Computed values

We ran DFT-PBEsol on Ti2NbSn (Cmcm) and found that its density of states within about 0.2 eV of the Fermi level is 0.905 states/eV per atom, its shear modulus (Hill average) is 60.29 GPa, its Young's modulus (Hill average) is 158.0 GPa, its Poisson's ratio (Hill average) is 0.310, its longitudinal speed of sound in a polycrystal is 5.478 km/s and its transverse speed of sound in a polycrystal is 2.872 km/s. When the (001) face of B19 WIr (Pmma, orthorhombic) (4.8 Å thick film) is calculated with DFT-r2SCAN, the density of states within about 0.2 eV of the Fermi level is 0.897 states/eV per atom. We ran DFT-HSE06 on the (11-20) surface of CaVB4 (P6/mmm) (7.6 Å film) and found that its density of states within about 0.2 eV of the Fermi level is 0.164 states/eV per atom. When the (110) face of AgAuPdSn (F-43m, cubic) (13.8 Å thick film) is calculated with DFT-r2SCAN, the density of states within about 0.2 eV of the Fermi level is 0.332 states/eV per atom. When the (100) face of BaInP (Pnma, orthorhombic) (7.6 Å thick film) is calculated with optB88-vdW (remark: doubtful), the density of states within about 0.2 eV of the Fermi level is 0.332 states/eV per atom. When RhPt<sub>4</sub>Al<sub>5</sub> (P4/m, tetragonal) is calculated with r2SCAN+SOC, the density of states within about 0.2 eV of the Fermi level is 0.333 states/eV per atom. We ran DFT-r2SCAN on the (0001) surface of Ag3Zn3Al (P63/m) (8.9 Å film) (remark: doubtful) and found that its density of states within about 0.2 eV of the Fermi level is 0.293 states/eV per atom. When the (110) face of Zr<sub>2</sub>VN<sub>2</sub> (C2/m, monoclinic) (4.1 Å thick film) is calculated with DFT-PBEsol, the density of states within about 0.2 eV of the Fermi level is 0.666 states/eV per atom. When a (110) film of Fe5CoNi4 (about 8 Å thick ({310} on the underlying tetragonal axes)) is calculated with DFT-HSE06 (remark: doubtful: the cells may be in different spin or electronic states, so their differences needn't come from the stated change), the density of states within about 0.2 eV of the Fermi level is 0.284 states/eV per atom and the spin polarisation near the Fermi level is -32.18 %. When a (10-10) film of CrIr5 (about 12 Å thick ({11-20} on the underlying hexagonal axes)) is calculated with HSE12s, the density of states within about 0.2 eV of the Fermi level is 0.827 states/eV per atom. When the (11-20) surface of HgSnBi2 (R-3m) (4.4 Å film) is calculated with r2SCAN+rVV10, the density of states within about 0.2 eV of the Fermi level is 0.150 states/eV per atom. When the (110) face of La<sub>4</sub>Ag<sub>3</sub>Cu (P4/mmm, tetragonal) (5.2 Å thick film) is calculated with DFT-HSE06, the density of states within about 0.2 eV of the Fermi level is 1.056 states/eV per atom. We ran DFT-r2SCAN on a (11-20) film of ScAuIn (about 9 Å thick, with Al for the outermost In) and found that its density of states within about 0.2 eV of the Fermi level is 0.997 states/eV per atom. We ran HSE12s on the (10-10) face of hexagonal Cr<sub>2</sub>N (12.3 Å thick film) (remark: doubtful: the cells may be in different spin or electronic states, so their differences needn't come from the stated change) and found that its density of states within about 0.2 eV of the Fermi level is 0.348 states/eV per atom. We ran DFT-r2SCAN on the (110) face of AuInSn (F-43m, cubic) (4.7 Å thick film) (remark: doubtful) and found that its density of states within about 0.2 eV of the Fermi level is 0.556 states/eV per atom. We ran HSE12 on the (010) face of Cu<sub>2</sub>AsSe<sub>2</sub>S (Cmc2<sub>1</sub>, orthorhombic) (11.0 Å thick film) and found that its density of states within about 0.2 eV of the Fermi level is 0.399 states/eV per atom.